We ran DFT-PBE on TaHfC₂ (space group R3̄m) and found that its bulk modulus is 280 GPa.
When LuLiOF₂ (space group Pbcm) is calculated with DFT-PBEsol, the ΔEf is -3.47 eV atom⁻¹.
When Th₂Si (space group I4/mcm) is calculated with DFT-r2SCAN, the mean atomic volume is 27.3 A^3/atom.
We ran r2SCAN+rVV10 on orthorhombic BaBr2 (space group Pnma) and found that its net magnetic moment μ is 0.00 μB per atom.
When epsilon-Mn₄N is calculated with DFT-r2SCAN, the maximum atomic magnetic moment μ_max is 4.25 μB, the volume magnetization μ0M is 1.08 T, the absolute value of the spin polarization at EF is 19 % and the energy change from FM to the most stable non-FM ordering is -172 meV per magnetic atom. In experiments on it, the ordered moment is 3.8 μB (for Mn, 1a site) and the saturation magnetisation is 0.23 T (cubic, 298 K).
We ran DFT-r2SCAN on Ni₃W₂Si (space group R3̄m) and found that its mean atomic volume is 12.0 A^3/atom.
When TaYSrBaO₆ (space group F4̄3m) is calculated with DFT-r2SCAN, the mean atomic volume is 14.8 A^3/atom.
We ran DFT-r2SCAN on Li2ZnGeO4 (space group Pmn21) and found that its net magnetic moment μ is 0.00 μB per atom.